DFT results

compound & system & theory & remark & result \\
\hline
Ga vacancy with added 3 H near the interface of SiO2 on the polar faces of GaN & Ga-face GaN(0001)/SiO$_{2}$, interface no. 1, 3.3 Å on the GaN side & TASK & one site in one model; one charge is only metastable; the same calculation in HSE06 missed its lab check & transition level above valence band of GaN (+1/0) -0.16 eV \\
Si on Ga's site with added H near the interface of Al2SiO5 on GaN(0001) & Ga-face GaN(0001)/Al$_{2}$SiO$_{5}$, interface no. 1, 3.5 Å on the GaN side & r²SCAN & one site in one model; a metastable level in HSE06; the passivant doesn't stay bonded at the defect; the same calculation in HSE06 missed its lab check & transition level above valence band of GaN (+1/0) 0.79 eV \\
an O vacancy with added H near the interface of HfO2 on GaN(0001) & 0.8 Å into the amorphous HfO2 from interface 1, the Ga face, (0001), of GaN against HfO2 & r²SCAN & one site in one model; a metastable level in HSE06; the glass itself may hold the carrier; the passivant doesn't stay bonded at the defect; includes a wider rearrangement of the stack; the same calculation in HSE06 missed its lab check & transition level above valence band of GaN (+2/+1) 0.26 eV \\
an N dangling bond (backed by two Si and one Ga) near the interface of Si3N4 on the polar faces of GaN & 1.4 Å into the amorphous Si3N4 from interface 1, the Ga face, (0001), of GaN against Si3N4 & HISS & one site in one model; the carrier is trapped on other atoms nearby; the same calculation in HSE06 missed its lab check & transition level above valence band of GaN (0/-1) 1.63 eV \\
near-interface V_N–F defect in the Al$_{2}$O$_{3}$/GaN(0001) stack & Ga-face GaN(0001)/Al$_{2}$O$_{3}$, interface no. 1, 1.5 Å on the GaN side & TASK & one site in one model; a metastable level in HSE06; its depth differs with its charge; the same calculation in HSE06 missed its lab check & transition level above valence band of GaN (+1/0) 1.38 eV \\
Ga vacancy point defect near the junction of GaN(0001) and Al$_{0.5}$Ga$_{0.5}$N lattice-coherent with it in the plane & depth 4.2 Å in GaN, interface 2 = N-polar (000$\bar{1}$) GaN meeting Al$_{0.5}$Ga$_{0.5}$N, 4 N nearest neighbours & TASK & one site in one model; the defect moves or rebonds away from this site; the same calculation in HSE06 missed its lab check & transition level above valence band of GaN (+3/0) 0.06 eV \\